{"compound": "(001) ScVGe surface", "space_group": "No. 139", "method": "DFT (r2SCAN)", "remark": "on (001), next to Ge and Sc", "dissociation barrier of adsorbed H₂ (r2SCAN) [eV]": 0.86, "r2SCAN activation energy for H₂ dissociation from the gas phase [eV]": 0.725, "r2SCAN TS energy for H₂ dissociation relative to the gas-phase molecule and clean surface [eV]": 0.73}